First-principles data

- AgCuCdSiS₄ in I4̄, conduction electrons: HSE06 with spin–orbit coupling peak thermoelectric power factor per relaxation time at room temperature 1.9 ×10¹⁰ W/(m K² s), peak thermoelectric power factor per relaxation time at 600 K 5.3 ×10¹⁰ W/(m K² s), peak thermoelectric power factor per relaxation time at 900 K 9.4 ×10¹⁰ W/(m K² s)